Calculated properties

[HSE06@PBE] zinc-blende tin carbide, neutral carbon-on-tin antisite defect, 32-atom cell: computed largest spacing between adjacent energy levels near the Fermi level = 1.050 eV, computed E_gap (HOMO-LUMO) = 1.050 eV
[HSEsol] HgSSn(010) surface (P2₁/m, monoclinic), 11.9 Å film: computed band gap Eg = 0.22 eV
[rev-vdW-DF2] Hf3AlN (Cmcm), Ag substituting for Hf (14-fold site), 1 in 18 (remark: doubtful: it includes the strain energy of another functional's geometry): substitution energy = 2.76 eV
[r2SCAN] SSe₂Te₂Zn₅ (Cm, monoclinic), phosphorus-on-selenium substitution (site 1 of 2), 1 in 6: substitution energy = 1.81 eV